DFT results

Ac2H2SeS (space group P-3m1) by r2SCAN shifted to the HSE06 gap => RI at 589 nm (polarization ⊥ c) 2.57, c-axis refractive index at 589 nm 2.53
Cs₂Cu₂NpSe₄ (space group #12) by r2SCAN+rVV10 => E_f -1.22 eV/atom
SrPd₄Ag (space group #216) by DFT-r2SCAN => Bader partial charge averaged over Sr sites 1.38 e, Bader partial charge averaged over Pd sites -0.36 e, Bader partial charge averaged over Ag sites 0.06 e
WMo₁₄Cr (space group #123) by DFT-r2SCAN => d_NN(Mo–Cr) 2.70 Å, shortest Mo–Mo bond length 2.71 Å, d_NN(W–Mo) 2.72 Å